DFT results

* low-density amorphous structure of InGaZnO₄ at 5.53 grams per cubic centimetre, O atom (bonded to 2 Ga and 1 Zn at 1.87 to 1.93 Å), undefected host, quenched structure no. 2: HSE06 on r²SCAN geometries (remark: such values missed their lab check; a learned potential made the glass) quadrupole coupling C_Q of ¹⁷O 4.76 MHz
* amorphous In-Ga-Zn oxide (In:Ga:Zn = 2:2:1), O atom (bonded to 1 In, 2 Ga and 1 Zn; 3.85 Å from the defect) at interstitial H (charge +1; as a hydroxyl; nearest metals Zn at 2.5 Å, Zn at 2.6 Å, Ga at 2.7 Å, In at 2.7 Å and In at 2.9 Å): LAK on r²SCAN geometries (remark: such values missed their lab check; a learned potential made the glass) quadrupole coupling C_Q of ¹⁷O 1.29 MHz
* indium zinc oxide (amorphous, 1 In per 3 Zn), O atom (bonded to 1 In and 3 Zn; 2.87 Å from the defect) at an O vacancy (charge +2; the missing O was bonded to 2 In and 2 Zn; nearest metals In at 2.1 Å, Zn at 2.6 Å, Zn at 2.6 Å, In at 2.7 Å and Zn at 3.2 Å): LAK on r²SCAN geometries (remark: such values missed their lab check; a learned potential made the glass; includes a lasting rearrangement of the glass; the sign means little, as η is near 1) quadrupole coupling C_Q of ¹⁷O -1.96 MHz
* amorphous multicomponent oxide with In, Ga and Zn cations in a mole ratio of 2:1:1, O atom (bonded to 1 In and 2 Ga at 1.80 to 2.60 Å), undefected host, quenched structure no. 2: LAK on r²SCAN geometries (remark: such values missed their lab check; a learned potential made the glass) quadrupole coupling C_Q of ¹⁷O -5.04 MHz
* amorphous multicomponent oxide with In, Ga and Zn cations in a mole ratio of 2:1:3, O atom (bonded to 2 In and 1 Zn; 3.55 Å from the defect) at an O vacancy holding two H (charge 0; as two H on metals; the missing O was bonded to 1 In, 1 Ga and 2 Zn; nearest metals Ga at 1.9 Å, Zn at 2.1 Å, Zn at 2.1 Å, In at 2.4 Å and Zn at 3.3 Å): LAK on r²SCAN geometries (remark: such values missed their lab check; a learned potential made the glass; the sign means little, as η is near 1) quadrupole coupling C_Q of ¹⁷O 3.60 MHz
* gallium zinc oxide (amorphous, 1 Ga per 2 Zn), O atom (bonded to 4 Zn; 3.93 Å from the defect) at interstitial H (charge +1; as a hydroxyl; nearest metals Zn at 2.5 Å, Zn at 2.7 Å, Zn at 2.8 Å, Ga at 2.8 Å and Ga at 3.1 Å): r2SCAN (remark: such values missed their lab check; a learned potential made the glass; includes a lasting rearrangement of the glass) quadrupole coupling C_Q of ¹⁷O 3.17 MHz, field-gradient asymmetry η 0.64
* amorphous multicomponent oxide with In, Ga and Zn cations in a mole ratio of 1:1:2, O atom (bonded to 1 In, 1 Ga and 2 Zn; 2.70 Å from the defect) at interstitial H (charge +1; as a hydroxyl; nearest metals Zn at 2.2 Å, Zn at 2.4 Å, Zn at 2.5 Å, Ga at 2.5 Å and In at 2.7 Å): r2SCAN (remark: such values missed their lab check; a learned potential made the glass) quadrupole coupling C_Q of ¹⁷O 3.28 MHz, field-gradient asymmetry η 0.51